DFT results

formula; case; functional; length of the Sn–N bond to the leaving group [angstrom]; unsigned wavenumber of the imaginary mode [cm⁻¹]
the second transition state in the aqueous cleavage of the Sn-N bond of Sn(OH)3-NHSn(OH)3 (a cluster model of the oxidised surface of a nitride of Sn) by HF; "3 further explicit waters, etchant at 1 mol/L, a path on which the metal first binds the new group; at this point: Sn-N breaks and H transfer"; B3LYP-D4/C-PCM; 3.173; 123